Computed values

According to r2SCAN, an N vacancy in a stack of monoclinic HfO2(010) between TiN(001) electrodes with 7.5 more O per nm² (in the electrode's outer plane at interface 1, at a site bonded to 5 Ti, 9.4×10¹³ per cm²) (remark: one site in one model; the defect moves or rebonds away from this site; includes a wider rearrangement of the stack; not checked against measurements) has a formation energy at the electrode's Fermi level (against N2 molecules) of -0.09 eV. According to HSE06, La-for-Al substitution in the Mo(110)/a-Al₂O₃/Mo(110) stack (excess O: 6.2 nm⁻²) (2.4 Å from the outer electrode plane, interface 1, nearest neighbours 5 O, 8.9×10¹³ per cm²) (remark: one site in one model; a hybrid's energy for a metal is a doubtful reference; not checked against measurements) has a formation energy at the electrode's Fermi level (against double hcp La and fcc Al) of 0.33 eV. According to LAK, O vacancy (V_O) in an MIM stack of monoclinic ZrO₂(010) with TiN(001) electrodes, 5.5 more O atoms/nm² (distance to the outermost electrode plane 9.3 Å, interface 1, in ZrO₂ (monoclinic), coordination 3 Zr, sheet density 9.2×10¹³ cm⁻²) (remark: one site in one model; a lone defect's would differ; not checked against measurements) has a formation energy at the electrode's Fermi level (against O2 molecules) of 5.97 eV, a scavenging energy to move this site's O into the electrode (negative if favourable) (on an inner site of the electrode's N, which is pushed towards the interface or into it) of 5.28 eV, a scavenging energy to move this site's O into the electrode (negative if favourable) (in a vacancy of N that the electrode already has) of 1.25 eV and an energy to move this site's O to the nearer interface (negative if favourable) of 4.11 eV. According to LAK, substitutional N at the O site in amorphous HfO₂ between two W(110) electrodes (1.1 Å from the outermost atomic plane of the electrode at interface 1, coordinated by 1 Hf and 3 W, 8.8×10¹³ cm⁻²) (remark: one site in one model; not checked against measurements) has a formation energy at the electrode's Fermi level (against N2 molecules and O2 molecules) of 1.88 eV. At the HSE06 level, H on O's site in a stack of amorphous HfO2 between Ru(0001) electrodes (1.0 Å from the electrode's outer plane at interface 1, at a site bonded to 3 Hf + 1 Ru, 10.5×10¹³ per cm²) (remark: one site in one model; the defect moves or rebonds away from this site; run without spin; not checked against measurements) shows a formation energy at the electrode's Fermi level (against H2 molecules and O2 molecules) of 3.20 eV. At the PBEsol level, interstitial B in a stack of amorphous SiO2 between Mo(110) electrodes with 1.8 more O per nm² (1.7 Å from the electrode's outer plane at interface 1, 8.9×10¹³ per cm²) (remark: one site in one model; includes a wider rearrangement of the stack; not checked against measurements) shows a formation energy at the electrode's Fermi level (against α-rhombohedral B) of -0.45 eV.